Simulation summary

With LDA (VWN), we obtain for TiMo8 (space group I4/mmm) a density of states within about 0.2 eV of the Fermi level of 0.547 states/eV per atom.